Simulation summary

formula & space group & system & functional & remark & result \\
\hline
monoclinic hafnium(IV) oxide & No. 14 & complex of an aluminum substitutional on hafnium and an oxygen-site vacancy, charge 0, spin 1/2, on the O site with 3 Hf at a mean 2.08 Å, about C1 symmetry, nucleus: Hf with 6 O at 2.03 to 2.22 Å, with the most spin & PBEsol on HSE06 geometries & - & Voronoi spin population of the atom 0.299 electrons \\
perovskite CaTiO3 with 3 Ca replaced by Y and 3 Ti by Al in a supercell of 8 formula units & - & P1, one SQS, σ_ij = 0, pseudocubic frame with a ≤ b ≤ c & PBEsol & not checked against measurements; the perovskite cell's tilts and polarity may come from its cation order & mean metal–anion–metal bridging angle between octahedra 152.7 deg; maximum deviation of the cell angles from 90° 1.4 deg \\
gas-phase dissociative electron attachment e⁻ + Ru(allyl)Br(CO) → Ru(allyl)Br⁻ + CO & - & - & PBE0-D3(BJ)//ωB97X-D3(BJ) & not checked against measurements & thermochemical threshold at 0 K 0.43 eV \\
gas-phase reaction Ru(dmbd)(CO)2 + C6H5OH → RuH(OC6H5)(dmbd)(CO)2 & - & second reactant: a molecular model of a phenolic hydroxyl; surface modeled: an oxidised carbon mask, or a resist; dmbd: 2,3-dimethylbutadiene & PW6B95-D3(BJ)//ωB97X-D3(BJ) & not checked against measurements; part of the path wasn't followed, so the barrier may be higher & ΔH‡ (298 K, singlet path, vs. separated reactants) 80.7 kJ mol⁻¹ \\
diamond cubic elemental silicon & - & complex of substitutional bismuth and substitutional carbon, charge -1, Cs but nearly C3v symmetry, local vibrational mode: the 2nd highest of 2 & PBEsol at r2SCAN's lattice & - & harmonic vibrational frequency (64-site supercell, single k-point) 687 cm-1 \\
hexagonal La2O3 & P-3m1 & vacancy of O, charge -1, spin 1/2, on the O site with 6 La at a mean 2.73 Å, about C3v symmetry, nucleus: O with 4 La at 2.35 to 2.45 Å, 4.63 Å from the atom with the most spin, mean of 3 alike & HSE06 & this charge is never the stable one; the defect's images may have set the spin's place & principal component of A(¹⁷O) with the smallest absolute value -1.67 MHz; principal component of A(¹⁷O) with the second-largest magnitude -1.70 MHz; ¹⁷O A-tensor eigenvalue of largest magnitude -2.31 MHz; core contribution to the ¹⁷O Fermi contact term -0.03 MHz \\
SiO2/Ge(001) & - & Ge atom (bonded to 1 O at 1.80 Å, 1 Si at 2.38 Å and 2 Ge at 2.44 to 2.54 Å; 0.6 Å into the Ge from the interface) in a stack & PBEsol ΔSCF on HSE06 geometries & atoms' shifts narrowly missed their lab check; one small model of the interface & ΔE_B(Ge 2p) referenced to the average line position inside the germanium 0.28 eV; Ge 2p BE shift due to initial-state effects, relative to the average BE inside the Ge -0.09 eV; ΔBE(Ge 2p) from final-state screening (vs. germanium interior average) 0.37 eV \\
single N2 molecule in an interstitial position in amorphous 1:3 In-Zn oxide & - & charge 0, as an N2 molecule, with N bonded to Zn at 2.23 Å, and N bonded to Zn at 2.38 Å & r²SCAN & a learned potential made the glass & N–N bond length 1.100 Å; highest harmonic frequency from a partial Hessian of the defect atoms only 2304 cm-1; mean q_Bader of that N -0.08 e \\